First-principles data

1. amorphous gallium-zinc oxide (5:1 Ga:Zn), O atom (bonded to 3 Ga; 3.93 Å from the defect) at an O vacancy (charge 0; the missing O was bonded to 3 Ga; nearest metals Ga at 1.5 Å, Ga at 1.6 Å, Ga at 2.1 Å, Ga at 3.6 Å and Ga at 3.7 Å): r2SCAN (remark: not checked against measurements; a learned potential made the glass; with the core hole its sign may differ) initial-state O 1s core-level binding energy shift relative to the O average in the defect-free film -0.21 eV, ΔE$_B$(O 1s, initial state) with respect to the same site in the defect-free cell 0.06 eV
2. amorphous indium-gallium oxide (3:1 In:Ga), O atom (bonded to 2 In and 1 Ga; to 1 In and 2 Ga without the defect; 2.75 Å from the defect) at an O vacancy holding one H (charge -1; as H on metal; the missing O was bonded to 2 In and 2 Ga; nearest metals Ga at 1.8 Å, In at 2.3 Å, In at 2.6 Å, Ga at 3.4 Å and Ga at 3.5 Å): r2SCAN (remark: not checked against measurements; a learned potential made the glass; the structure isn't a minimum in HSE06; it may ionize in a larger cell; metals trap two of the electrons, and in HSE06 such forms are almost never as stable as charge +1; includes a lasting rearrangement of the glass; without the cell's charged background, about 0.2 eV higher per unit of positive charge; with the core hole its sign may differ) initial-state O 1s core-level binding energy shift relative to the O average in the defect-free film -0.15 eV, ΔE$_B$(O 1s, initial state) with respect to the same site in the defect-free cell -0.30 eV
3. amorphous Ga-Zn oxide (Ga:Zn = 1:1), O atom (bonded to 1 Ga and 3 Zn; 3.87 Å from the defect) at interstitial H (charge +1; as a hydroxyl; nearest metals Ga at 2.4 Å, Zn at 2.7 Å, Ga at 2.8 Å, Zn at 2.8 Å and Ga at 3.4 Å): r2SCAN (remark: not checked against measurements; a learned potential made the glass; without the cell's charged background, about 0.2 eV higher per unit of positive charge; with the core hole its sign may differ) initial-state O 1s core-level binding energy shift relative to the O average in the defect-free film -0.58 eV, ΔE$_B$(O 1s, initial state) with respect to the same site in the defect-free cell 0.01 eV
4. amorphous phase of In-Ga-Zn-O with 3:1:1 cation stoichiometry, O atom (bonded to 1 In and 2 Ga; 3.13 Å from the defect) at an O vacancy holding two H (charge +2; as one H on metal and a hydroxyl; the missing O was bonded to 1 In and 2 Ga; nearest metals Ga at 1.9 Å, Ga at 2.2 Å, In at 2.8 Å, In at 3.4 Å and In at 3.5 Å): r2SCAN (remark: not checked against measurements; a learned potential made the glass; without the cell's charged background, about 0.2 eV higher per unit of positive charge; with the core hole its sign may differ) initial-state O 1s core-level binding energy shift relative to the O average in the defect-free film 0.34 eV, ΔE$_B$(O 1s, initial state) with respect to the same site in the defect-free cell 0.09 eV
5. amorphous phase of In-Ga-Zn-O with 1:4:1 cation stoichiometry, O atom (bonded to 1 In and 2 Ga; 3.01 Å from the defect) at an O vacancy holding two H (charge +2; as one H on metal and a hydroxyl; the missing O was bonded to 1 In, 1 Ga and 1 Zn; nearest metals Ga at 2.0 Å, In at 2.2 Å, Zn at 2.2 Å, Ga at 3.2 Å and Ga at 3.8 Å): r2SCAN (remark: not checked against measurements; a learned potential made the glass; without the cell's charged background, about 0.2 eV higher per unit of positive charge; with the core hole its sign may differ) initial-state O 1s core-level binding energy shift relative to the O average in the defect-free film 0.04 eV, ΔE$_B$(O 1s, initial state) with respect to the same site in the defect-free cell -0.41 eV
6. amorphous phase of In-Ga-Zn-O with 2:3:1 cation stoichiometry, O atom (bonded to 3 In and 1 Ga; 3.11 Å from the defect) at an O vacancy holding one H (charge +1; as H on metal; the missing O was bonded to 1 In, 1 Ga and 1 Zn; nearest metals In at 1.7 Å, Zn at 2.1 Å, Ga at 2.4 Å, In at 3.2 Å and In at 3.4 Å): r2SCAN (remark: not checked against measurements; a learned potential made the glass; includes a lasting rearrangement of the glass; without the cell's charged background, about 0.2 eV higher per unit of positive charge; with the core hole its sign may differ) initial-state O 1s core-level binding energy shift relative to the O average in the defect-free film 1.07 eV, ΔE$_B$(O 1s, initial state) with respect to the same site in the defect-free cell 0.09 eV
7. amorphous indium-zinc oxide (5:1 In:Zn), O atom (bonded to 4 In; 3.87 Å from the defect) at interstitial H (charge +1; as a hydroxyl; nearest metals Zn at 2.4 Å, In at 2.6 Å, In at 2.7 Å, In at 3.0 Å and In at 3.1 Å): r2SCAN (remark: not checked against measurements; a learned potential made the glass; without the cell's charged background, about 0.2 eV higher per unit of positive charge; with the core hole its sign may differ) initial-state O 1s core-level binding energy shift relative to the O average in the defect-free film -0.20 eV, ΔE$_B$(O 1s, initial state) with respect to the same site in the defect-free cell 0.11 eV
8. amorphous In-Ga oxide (In:Ga = 1:2), O atom (bonded to 3 Ga; 3.28 Å from the defect) at an O vacancy with one H 3.4 Å away (charge +1; as H on metal; the missing O was bonded to 1 In and 3 Ga; the metals nearest to the vacant site are Ga at 1.8 Å, Ga at 2.0 Å, Ga at 2.2 Å, In at 2.7 Å and Ga at 3.3 Å): r2SCAN (remark: not checked against measurements; a learned potential made the glass; without the cell's charged background, about 0.2 eV higher per unit of positive charge; with the core hole its sign may differ) initial-state O 1s core-level binding energy shift relative to the O average in the defect-free film 0.24 eV, ΔE$_B$(O 1s, initial state) with respect to the same site in the defect-free cell 0.03 eV
9. amorphous phase of In-Ga-Zn-O with 4:1:1 cation stoichiometry, O atom (bonded to 1 In and 2 Ga; 2.60 Å from the defect) at interstitial H (charge +1; as a hydroxyl; nearest metals Ga at 2.7 Å, Ga at 2.7 Å, In at 2.8 Å, In at 2.8 Å and In at 3.0 Å): r2SCAN (remark: not checked against measurements; a learned potential made the glass; without the cell's charged background, about 0.2 eV higher per unit of positive charge; with the core hole its sign may differ) initial-state O 1s core-level binding energy shift relative to the O average in the defect-free film 0.31 eV, ΔE$_B$(O 1s, initial state) with respect to the same site in the defect-free cell 0.06 eV
10. amorphous indium-zinc oxide (1:2 In:Zn), O atom (neighbours Zn at 1.99 Å (which has 3 O), Zn at 2.01 Å (4 O), In at 2.14 Å (5 O), In at 2.19 Å (6 O); 3.48 Å from the defect) at an O vacancy (charge +2; the missing O was bonded to 2 In and 1 Zn; nearest metals In at 2.1 Å, Zn at 2.2 Å, In at 2.3 Å, Zn at 2.6 Å and Zn at 3.2 Å): r2SCAN (remark: not checked against measurements; a learned potential made the glass; without the cell's charged background, about 0.2 eV higher per unit of positive charge; with the core hole its sign may differ) initial-state O 1s core-level binding energy shift relative to the O average in the defect-free film 0.40 eV, ΔE$_B$(O 1s, initial state) with respect to the same site in the defect-free cell 0.46 eV
11. amorphous gallium-zinc oxide (1:5 Ga:Zn), O atom (bonded to 1 Ga and 3 Zn; 2.44 Å from the defect) at an O vacancy holding one H (charge -1; as H on metal; the missing O was bonded to 5 Zn; nearest metals Zn at 2.0 Å, Zn at 2.0 Å, Zn at 2.2 Å, Zn at 2.4 Å and Zn at 2.5 Å): r2SCAN (remark: not checked against measurements; a learned potential made the glass; it may ionize in a larger cell; metals trap two of the electrons, and in HSE06 such forms are almost never as stable as charge +1; without the cell's charged background, about 0.2 eV higher per unit of positive charge; with the core hole its sign may differ) initial-state O 1s core-level binding energy shift relative to the O average in the defect-free film 0.34 eV, ΔE$_B$(O 1s, initial state) with respect to the same site in the defect-free cell -0.08 eV
12. amorphous InGaZnO$_4$ (a-InGaZnO$_4$), O atom (bonded to 2 Ga and 1 Zn; 3.53 Å from the defect) at an O vacancy (charge +2; the missing O was bonded to 1 In and 2 Zn; nearest metals Zn at 2.0 Å, In at 2.2 Å, Zn at 2.4 Å, Ga at 2.7 Å and Ga at 2.7 Å): r2SCAN (remark: not checked against measurements; a learned potential made the glass; without the cell's charged background, about 0.2 eV higher per unit of positive charge; with the core hole its sign may differ) initial-state O 1s core-level binding energy shift relative to the O average in the defect-free film 0.19 eV, ΔE$_B$(O 1s, initial state) with respect to the same site in the defect-free cell 0.07 eV
13. amorphous phase of In-Ga-Zn-O with 3:1:2 cation stoichiometry, O atom (bonded to 3 In and 1 Ga; to 2 In and 1 Ga without the defect; 2.80 Å from the defect) at an O vacancy (charge 0; the missing O was bonded to 4 In; nearest metals In at 2.0 Å, In at 2.1 Å, In at 2.2 Å, In at 2.6 Å and Ga at 3.5 Å): r2SCAN (remark: not checked against measurements; a learned potential made the glass; includes a lasting rearrangement of the glass; with the core hole its sign may differ) initial-state O 1s core-level binding energy shift relative to the O average in the defect-free film 0.10 eV, ΔE$_B$(O 1s, initial state) with respect to the same site in the defect-free cell 0.05 eV
14. amorphous indium-zinc oxide (1:5 In:Zn), O atom (bonded to 4 Zn; 3.32 Å from the defect) at interstitial H (charge -1; as H on metal; nearest metals Zn at 1.7 Å, Zn at 1.7 Å, Zn at 1.9 Å, Zn at 3.1 Å and Zn at 3.2 Å): r2SCAN (remark: not checked against measurements; a learned potential made the glass; usually not the lowest form at this charge; without the cell's charged background, about 0.2 eV higher per unit of positive charge; with the core hole its sign may differ) initial-state O 1s core-level binding energy shift relative to the O average in the defect-free film 0.45 eV, ΔE$_B$(O 1s, initial state) with respect to the same site in the defect-free cell 0.35 eV
15. amorphous phase of In-Ga-Zn-O with 5:1:3 cation stoichiometry, O atom (bonded to 1 Ga and 3 Zn; 2.88 Å from the defect) at an O vacancy (charge +2; the missing O was bonded to 2 In and 2 Zn; nearest metals In at 2.1 Å, Zn at 2.4 Å, In at 2.6 Å, Zn at 2.8 Å and Zn at 2.8 Å): r2SCAN (remark: not checked against measurements; a learned potential made the glass; includes a lasting rearrangement of the glass; without the cell's charged background, about 0.2 eV higher per unit of positive charge; with the core hole its sign may differ) initial-state O 1s core-level binding energy shift relative to the O average in the defect-free film -0.24 eV, ΔE$_B$(O 1s, initial state) with respect to the same site in the defect-free cell -0.25 eV
16. amorphous indium-zinc oxide (1:3 In:Zn), O atom (bonded to 2 In and 2 Zn; to 1 In and 2 Zn without the defect; 3.99 Å from the defect) at an O vacancy (charge +2; the missing O was bonded to 1 In and 3 Zn; nearest metals Zn at 2.1 Å, Zn at 2.1 Å, In at 2.5 Å, Zn at 2.8 Å and In at 3.3 Å): r2SCAN (remark: not checked against measurements; a learned potential made the glass; without the cell's charged background, about 0.2 eV higher per unit of positive charge; with the core hole its sign may differ) initial-state O 1s core-level binding energy shift relative to the O average in the defect-free film -0.35 eV, ΔE$_B$(O 1s, initial state) with respect to the same site in the defect-free cell 0.39 eV
17. amorphous gallium-zinc oxide (2:1 Ga:Zn), O atom (bonded to 3 Ga; 2.67 Å from the defect) at interstitial H (charge -1; as H on metal; nearest metals Zn at 1.6 Å, Ga at 1.9 Å, Ga at 2.9 Å, Ga at 2.9 Å and Ga at 3.0 Å): r2SCAN (remark: not checked against measurements; a learned potential made the glass; usually not the lowest form at this charge; without the cell's charged background, about 0.2 eV higher per unit of positive charge; with the core hole its sign may differ) initial-state O 1s core-level binding energy shift relative to the O average in the defect-free film 0.32 eV, ΔE$_B$(O 1s, initial state) with respect to the same site in the defect-free cell -0.16 eV
18. amorphous In-Ga-Zn oxide (In:Ga:Zn = 2:1:2), O atom (bonded to 2 In and 2 Zn; 3.19 Å from the defect) at interstitial H (charge -1; as H on metal; nearest metals Zn at 1.6 Å, In at 1.9 Å, Ga at 3.4 Å, Zn at 3.5 Å and Zn at 3.5 Å): r2SCAN (remark: not checked against measurements; a learned potential made the glass; usually not the lowest form at this charge; without the cell's charged background, about 0.2 eV higher per unit of positive charge; with the core hole its sign may differ) initial-state O 1s core-level binding energy shift relative to the O average in the defect-free film 0.32 eV, ΔE$_B$(O 1s, initial state) with respect to the same site in the defect-free cell 0.08 eV
19. amorphous indium-zinc oxide (2:1 In:Zn), O atom (neighbours Zn at 2.03 Å (which has 4 O), In at 2.17 Å (5 O), In at 2.18 Å (5 O), In at 2.31 Å (5 O)), defect-free, quenched sample 4: r2SCAN (remark: not checked against measurements; a learned potential made the glass) initial-state O 1s core-level binding energy shift relative to the O average in the defect-free film 0.60 eV
20. amorphous indium-gallium oxide (1:5 In:Ga), O atom (bonded to 3 Ga; 3.17 Å from the defect) at interstitial H (charge -1; as a hydroxyl; nearest metals Ga at 2.4 Å, In at 2.6 Å, Ga at 2.7 Å, Ga at 2.9 Å and Ga at 2.9 Å): r2SCAN (remark: not checked against measurements; a learned potential made the glass; metals trap two of the electrons, and in HSE06 such forms are almost never as stable as charge +1; without the cell's charged background, about 0.2 eV higher per unit of positive charge; with the core hole its sign may differ) initial-state O 1s core-level binding energy shift relative to the O average in the defect-free film 0.26 eV, ΔE$_B$(O 1s, initial state) with respect to the same site in the defect-free cell -0.15 eV
21. amorphous phase of In-Ga-Zn-O with 1:3:2 cation stoichiometry, O atom (bonded to 1 In, 1 Ga and 2 Zn; 2.63 Å from the defect) at interstitial H (charge -1; as H on metal; nearest metals Ga at 1.8 Å, In at 2.1 Å, Ga at 2.5 Å, Zn at 2.6 Å and Ga at 2.6 Å): r2SCAN (remark: not checked against measurements; a learned potential made the glass; usually not the lowest form at this charge; without the cell's charged background, about 0.2 eV higher per unit of positive charge; with the core hole its sign may differ) initial-state O 1s core-level binding energy shift relative to the O average in the defect-free film -0.37 eV, ΔE$_B$(O 1s, initial state) with respect to the same site in the defect-free cell -0.33 eV
22. amorphous indium-zinc oxide (1:1 In:Zn), O atom (bonded to 2 In and 2 Zn; 3.68 Å from the defect) at an O vacancy (charge +2; the missing O was bonded to 1 In and 3 Zn; nearest metals In at 1.9 Å, Zn at 2.2 Å, Zn at 2.6 Å, Zn at 3.0 Å and Zn at 3.3 Å): r2SCAN (remark: not checked against measurements; a learned potential made the glass; includes a lasting rearrangement of the glass; without the cell's charged background, about 0.2 eV higher per unit of positive charge; with the core hole its sign may differ) initial-state O 1s core-level binding energy shift relative to the O average in the defect-free film -0.01 eV, ΔE$_B$(O 1s, initial state) with respect to the same site in the defect-free cell 0.21 eV
23. amorphous gallium-zinc oxide (1:2 Ga:Zn), O atom (of a hydroxyl; neighbours Zn at 2.08 Å (which has 4 O), Zn at 2.21 Å (3 O), Zn at 2.24 Å (5 O); H at 0.969 Å; 0.97 Å from the defect) at interstitial H (charge -1; as a hydroxyl; nearest metals Zn at 2.3 Å, Zn at 2.4 Å, Zn at 2.6 Å, Zn at 2.7 Å and Ga at 3.0 Å): r2SCAN (remark: not checked against measurements; a learned potential made the glass; metals trap two of the electrons, and in HSE06 such forms are almost never as stable as charge +1; includes a lasting rearrangement of the glass; without the cell's charged background, about 0.2 eV higher per unit of positive charge; with the core hole its sign may differ) initial-state O 1s core-level binding energy shift relative to the O average in the defect-free film 0.21 eV, ΔE$_B$(O 1s, initial state) with respect to the same site in the defect-free cell 0.81 eV
24. amorphous In-Ga oxide (In:Ga = 1:1), O atom (bonded to 3 Ga; 2.11 Å from the defect) at interstitial H (charge +1; as a hydroxyl; nearest metals Ga at 2.5 Å, In at 2.6 Å, In at 2.9 Å, Ga at 3.1 Å and Ga at 3.2 Å): r2SCAN (remark: not checked against measurements; a learned potential made the glass; without the cell's charged background, about 0.2 eV higher per unit of positive charge; with the core hole its sign may differ) initial-state O 1s core-level binding energy shift relative to the O average in the defect-free film -0.10 eV, ΔE$_B$(O 1s, initial state) with respect to the same site in the defect-free cell 0.09 eV
25. amorphous phase of In-Ga-Zn-O with 2:1:1 cation stoichiometry, O atom (bonded to 3 In and 1 Zn; 2.33 Å from the defect) at an O vacancy (charge +2; the missing O was bonded to 3 In and 1 Ga; nearest metals In at 2.2 Å, In at 2.3 Å, Ga at 2.4 Å, In at 2.5 Å and In at 3.3 Å): r2SCAN (remark: not checked against measurements; a learned potential made the glass; without the cell's charged background, about 0.2 eV higher per unit of positive charge; with the core hole its sign may differ) initial-state O 1s core-level binding energy shift relative to the O average in the defect-free film 0.59 eV, ΔE$_B$(O 1s, initial state) with respect to the same site in the defect-free cell 0.35 eV
26. amorphous phase of In-Ga-Zn-O with 1:2:1 cation stoichiometry, O atom (bonded to 1 In, 1 Ga and 1 Zn; 3.92 Å from the defect) at interstitial H (charge +1; as a hydroxyl; nearest metals Ga at 2.4 Å, Ga at 2.8 Å, Ga at 2.8 Å, Zn at 2.8 Å and Ga at 2.9 Å): r2SCAN (remark: not checked against measurements; a learned potential made the glass; includes a lasting rearrangement of the glass; without the cell's charged background, about 0.2 eV higher per unit of positive charge; with the core hole its sign may differ) initial-state O 1s core-level binding energy shift relative to the O average in the defect-free film -0.02 eV, ΔE$_B$(O 1s, initial state) with respect to the same site in the defect-free cell 0.00 eV
27. amorphous phase of In-Ga-Zn-O with 3:2:1 cation stoichiometry, O atom (bonded to 1 In, 1 Ga and 1 Zn; 3.72 Å from the defect) at an O vacancy (charge +2; the missing O was bonded to 1 Ga and 3 Zn; nearest metals Zn at 2.4 Å, Zn at 2.5 Å, Zn at 2.6 Å, Ga at 2.7 Å and In at 3.1 Å): r2SCAN (remark: not checked against measurements; a learned potential made the glass; without the cell's charged background, about 0.2 eV higher per unit of positive charge; with the core hole its sign may differ) initial-state O 1s core-level binding energy shift relative to the O average in the defect-free film 0.28 eV, ΔE$_B$(O 1s, initial state) with respect to the same site in the defect-free cell 0.29 eV
28. amorphous Ga$_2$O$_3$ (a-Ga$_2$O$_3$), O atom (bonded to 3 Ga; 2.53 Å from the defect) at interstitial H (charge -1; as a hydroxyl; nearest metals Ga at 2.4 Å, Ga at 2.5 Å, Ga at 2.7 Å, Ga at 2.7 Å and Ga at 2.8 Å): r2SCAN (remark: not checked against measurements; a learned potential made the glass; metals trap two of the electrons; without the cell's charged background, about 0.2 eV higher per unit of positive charge; with the core hole its sign may differ) initial-state O 1s core-level binding energy shift relative to the O average in the defect-free film 0.04 eV, ΔE$_B$(O 1s, initial state) with respect to the same site in the defect-free cell -0.25 eV
29. amorphous In-Ga-Zn oxide (In:Ga:Zn = 1:3:6), O atom (bonded to 1 In and 2 Ga; 2.80 Å from the defect) at interstitial H (charge -1; as a hydroxyl; nearest metals Zn at 2.4 Å, Zn at 2.4 Å, Ga at 2.6 Å, In at 2.7 Å and Ga at 3.0 Å): r2SCAN (remark: not checked against measurements; a learned potential made the glass; metals trap two of the electrons, and in HSE06 such forms are almost never as stable as charge +1; includes a lasting rearrangement of the glass; without the cell's charged background, about 0.2 eV higher per unit of positive charge; with the core hole its sign may differ) initial-state O 1s core-level binding energy shift relative to the O average in the defect-free film -0.17 eV, ΔE$_B$(O 1s, initial state) with respect to the same site in the defect-free cell -0.54 eV
30. amorphous indium-gallium oxide (2:1 In:Ga), O atom (bonded to 2 In and 1 Ga; 3.89 Å from the defect) at interstitial H (charge -1; as H on metal; nearest metals Ga at 1.7 Å, In at 2.2 Å, In at 2.8 Å, Ga at 2.9 Å and Ga at 3.1 Å): r2SCAN (remark: not checked against measurements; a learned potential made the glass; the structure isn't a minimum in HSE06; usually not the lowest form at this charge; without the cell's charged background, about 0.2 eV higher per unit of positive charge; with the core hole its sign may differ) initial-state O 1s core-level binding energy shift relative to the O average in the defect-free film -0.42 eV, ΔE$_B$(O 1s, initial state) with respect to the same site in the defect-free cell 0.25 eV